Computed values

r2SCAN meta-GGA gives an O atom (bonded to 1 In, 1 Ga and 2 Zn; 3.96 Å from the defect) at interstitial H (charge +1; as a hydroxyl; nearest metals Ga at 2.4 Å, Ga at 2.5 Å, Zn at 2.7 Å, Ga at 3.0 Å and Ga at 3.1 Å) in a-InGaZnO₄ (remark: such values missed their lab check; a learned potential made the glass) a quadrupole coupling C_Q of ¹⁷O of 3.08 MHz and a field-gradient asymmetry η of 0.17. transition-state theory on HSE06-D3(BJ)//r²SCAN+rVV10 gives the reaction C5H15N2Si* + H* → CH4 + C4H12N2Si* at a full inhibitor layer of tris(dimethylamino)(methyl)silane (bound by SiMe(NMe2)3 + H* → SiC5H15N2* + C2H7N; 1.4 per nm²) on non-crystalline SiO₂ with 4.1 surface OH groups per square nanometer (surface cell area 1.45 nm²) (remark: r2SCAN+rVV10 missed its lab check on layers' densities and losses; one patch of a glass that a learned potential made; the saddle may be that of another motion; the slab has a lower form) a log10 of the net rate per site in s⁻¹, ignoring competing reactions (150 °C) of -20.6, a log10 of the net rate per site in s⁻¹, ignoring competing reactions (250 °C) of -14.0, a log10 of the net rate per site in s⁻¹, ignoring competing reactions (350 °C) of -9.5 and a log10 of the net rate per site in s⁻¹, ignoring competing reactions (450 °C) of -6.2.